DFT results

Crystal	Space group	Functional	Result
Y2Rh2Ga	Immm	DFT-r2SCAN	density 7.55 g/cm³; energy above competing phases -8 meV/atom; cohesive energy 5.32 eV/atom; states at Fermi level 0.50 per eV per atom
ZnGa2SiAs4	I-42m	r²SCAN+rVV10	density 5.06 g/cm³; energy above competing phases 1 meV/atom; cohesive energy 3.45 eV/atom